Computed values

Within HISS, an O vacancy near the interface of amorphous Al2O3 on monolayer WSe2 (2.5 Å into the amorphous Al2O3 from interface 2, at a site bonded to 3 Al, Fermi level at the VBM of monolayer WSe2, against O2 molecules) (remark: one site in one model; not checked against measurements) is found to have a defect formation energy E_f for q = +1 of 6.39 eV and a defect formation energy E_f for q = 0 of 6.47 eV.
Within optB88-vdW//rev-vdW-DF2, atomic H adsorbed on Al-terminated Al3Ta(110) precovered with 17.9 Ta per nm² (1.4 nm² cell) (remark: the same calculation in rev-vdW-DF2 missed its lab check on clean surfaces) is found to have a formation energy referenced to gas-phase H2 of -1.11 eV and an adsorption energy relative to that on the clean surface (positive = destabilized) of -1.16 eV.
Within r²SCAN, interstitial H near the interface of amorphous Al2O3 on ZnO(11-20) (1.9 Å into the amorphous Al2O3 from interface 1, bonded to 1 O at charge +1, bonded to 1 Al at charge -1, Fermi level at the VBM of ZnO, against H2 molecules) (remark: one site in one model; not checked against measurements) is found to have a defect formation energy E_f for q = +1 of -2.01 eV, a defect formation energy E_f for q = 0 of 2.27 eV and a defect formation energy E_f for q = -1 of 3.10 eV.
Within r2SCAN+rVV10//rev-vdW-DF2, CHCHCCHCH adsorbed on Rh(100) (remark: the same calculation in rev-vdW-DF2 missed its lab check) is found to have an E_form using CH4 gas and H2 gas as references of 4.15 eV.
Zn_Al near the a-Al2O3/a-In3GaZn2O8 interface (0.3 Å into the amorphous In3GaZn2O8 from interface 1, at a site bonded to 5 O, Fermi level at the VBM of amorphous In3GaZn2O8, against hcp Zn and fcc Al) was studied in HSE06 (remark: one site in one model; not converged with the cell's size; a hybrid's energy for a metal is a doubtful reference; not checked against measurements), where its defect formation energy E_f for q = +1 equals 4.61 eV.
V_Al near the interfaces of SiO2 on polar-terminated Al0.25Ga0.75N (5.9 Å into the Al0.25Ga0.75N from interface 1, the metal face, (0001), of Al0.25Ga0.75N against SiO2, at a site bonded to 4 N, Fermi level at the VBM of Al0.25Ga0.75N, against fcc Al) was studied in HSE06 (remark: one site in one model; a hybrid's energy for a metal is a doubtful reference; not checked against measurements), where its defect formation energy E_f for q = -1 equals 10.40 eV.
SiHCl2(ads) on NbSi2(10-12) (Si-term., 7.8 CH3O/nm² preadsorbed) (1.53 nm² cell) was studied in r2SCAN+rVV10//rev-vdW-DF2 (remark: the same calculation in rev-vdW-DF2 missed its lab check on clean surfaces; the surface itself rearranges), where its formation energy (gas-phase references: HCl, SiH4, H2) equals -1.07 eV and its adsorption energy relative to that on the clean surface (positive = destabilized) equals 1.50 eV.
CH3CHCH3 on the Al/Cu-terminated η2-CuAl(001) surface, with a the longest and b the shortest cell axis was studied in RPBE//rev-vdW-DF2 (remark: the same calculation in rev-vdW-DF2 missed its lab check), where its E_form using CH4 gas and H2 gas as references equals 2.12 eV.
Within rev-vdW-DF2, CH3C(CH2)CH2* on Al-terminated Ni2Al3(10-11) (remark: this method missed its lab check) is found to have an E_form using CH4 gas and H2 gas as references of 2.12 eV.
CHOH adsorbed on the Mo(321) surface precovered with 3.6 × 10^14 N(CH3)2/cm² (1.11 nm² cell) was studied in r2SCAN+rVV10//rev-vdW-DF2 (remark: the same calculation in rev-vdW-DF2 missed its lab check on clean surfaces; an adsorbed state may be short-lived), where its formation energy (gas-phase references: CH4, H2O, H2) equals 1.34 eV and its adsorption energy relative to that on the clean surface (positive = destabilized) equals 0.32 eV.
interstitial-type Ag defect near the boundary of non-crystalline Al2O3 on non-crystalline InGaZn4O7 (0.1 Å into the amorphous InGaZn4O7 from interface 1, bonded to 4 O at charge +3, bonded to 4 O + 1 Zn at charge +1, Fermi level at the VBM of amorphous InGaZn4O7, against fcc Ag) was studied in r²SCAN (remark: one site in one model; includes a wider rearrangement of the stack; the defect moves or rebonds away from this site; not checked against measurements), where its defect formation energy E_f for q = +1 equals 0.37 eV.
amorphous indium gallium zinc oxide (In:Ga:Zn = 1:1:4 in atomic ratio) with interstitial oxygen (at a site where it rests at charge 0 as a peroxide ion, with O bonded to Zn at 2.00 Å, In at 2.20 Å, and O bonded to Zn at 1.97 Å, Zn at 1.99 Å, Fermi level at the conduction band minimum, against ½O2) was studied in HISS (remark: a learned potential made the glass; not checked against measurements, and a related check on crystals missed; a single hole may be bound too weakly; one site in one model; includes a lasting rearrangement of the glass; a lower form of another sort isn't counted), where its E^f (q = -1) equals -0.57 eV.
CH3CH(CH3)NCCH3/CoSi2(110) with mixed Co/Si termination was studied in RPBE//rev-vdW-DF2 (remark: the same calculation in rev-vdW-DF2 missed its lab check), where its formation energy (gas-phase references: CH4, NH3, H2) equals 4.97 eV.
O at an interstitial site in amorphous InGaZnO4 formed by cooling at 3 K/ps (at a site where it rests at charge 0 as a peroxide ion, with O bonded to Ga at 2.01 Å, In at 2.19 Å, In at 2.30 Å, and O bonded to Zn at 1.96 Å, In at 2.42 Å, Fermi level at the conduction band minimum, against ½O2) was studied in DD-PBE0 (remark: a learned potential made the glass; not checked against measurements, and a related check on crystals missed; one site in one model), where its E^f (q = 0) equals 1.12 eV and its E^f (q = -2) equals -1.44 eV.
Within HISS, interstitial O near the interface of amorphous HfO2 on amorphous InGa3Zn2O8 (0.7 Å into the amorphous HfO2 from interface 1, bonded to 1 O at charge +2, bonded to 2 Hf + 2 Zn at charge -2, Fermi level at the VBM of amorphous InGa3Zn2O8, against O2 molecules) (remark: one site in one model; its depth differs with its charge; not checked against measurements) is found to have a defect formation energy E_f for q = +1 of -1.25 eV.
Within r²SCAN, a Si vacancy near the Si4O5N2/Si(001) interface (0.6 Å into the Si from interface 2, at a site bonded to 2 O + 2 Si, Fermi level at the VBM of Si, against Si) (remark: one site in one model; a nearby site is lower; a lower state of another sort isn't counted; the defect moves or rebonds away from this site; includes a wider rearrangement of the stack; its rebonding leaves an atom further out short of a bond; not checked against measurements) is found to have a defect formation energy E_f for q = -1 of 3.74 eV.